Calculated properties

LuScSi₂O₇ in C2 was studied in DFT (r2SCAN), where its shortest center-to-vertex distance in the Lu coordination polyhedron equals 2.187 angstrom and its maximum first-shell Lu–neighbour separation r_max equals 2.333 angstrom.